First-principles data

formula  space group  system  functional  result
Ge2Si  P3m1  -  PBE  Debye temperature from elastic constants 410.8 K
BaSrHf2O6  P4/mmm  -  HSEsol  theoretical minimum direct band gap 5.361 eV
P4S5  P21/m  at 2 GPa  HSE06  theoretical E_gap 3.1 eV
NiCo2Si6  P-3m1, trigonal  +5.4% shear strain between [1-100] and [11-20]  r2SCAN  DOS within ~0.2 eV of E_F 0.223 states/eV per atom
VLi8O6  R-3, rhombohedral  +1.5% biaxial strain in the (0001) plane  PBE  maximum local spin moment 1.069 μ_B
Cu2AgSb  F-43m, cubic  at 2 GPa  PBEsol  volume 16 Å3/atom
CrPCl  P-6m2, hexagonal  -  rev-vdW-DF2  unit cell dimension a 3.477 Å; lattice constant c 11.54 Å; crystal density 3.256 g/cc; average nearest-neighbor distance 2.397 Å; smallest first-neighbour distance of phosphorus 2.239 Å; maximum distance from P to its first-shell neighbors 2.299 Å
Hg3S2Se  P3m1, trigonal  -  Stillinger-Weber (force field)  volume 26 Å3/atom
AlMnRbF6  Imma, orthorhombic  -  r2SCAN  magnetic moment per atom 0.0 μ_B/atom
KLaHf2Se6  P4/mmm  -  r2SCAN  m_e* 0.25 m_0
PbMg  R-3m, rhombohedral  -  PBE  crystal density 7.135 g/cc; average nearest-neighbor distance 3.199 Å; unit cell dimension a 3.563 Å; lattice constant c 14.70 Å; mean Mg-site bond distance (CN = 12) 3.381 Å
ScMgTe2I  I-4m2, tetragonal  -  PBEsol  m_e* 0.64 m_0